DFT results

Compound & Space group & System & Functional & Result \\
\hline
Cu3AgCl4 & I-42m & -1.6% biaxial strain in the (001) plane & HSEsol & calculated Eg (direct) 2.089 eV; energy relative to the unstrained structure 0.864 meV/atom; average in-plane stress (tensile positive) -0.419 GPa \\
orthorhombic CdSTe₃Zn₃ & Amm2 & - & Stillinger-Weber (force field) & G_Hill 24.84 GPa; Young's modulus (Voigt–Reuss–Hill average) 65.30 GPa; maximum phonon frequency at Γ (simulation cell) 408.7 cm⁻¹; enthalpy of mixing ΔH_mix from the Amm2 end members CdZn₃S₄ and CdZn₃Te₄ 14.41 meV/atom; Poisson's ratio (Hill) 0.315; polycrystalline longitudinal elastic wave velocity vl 4.094 km s⁻¹ \\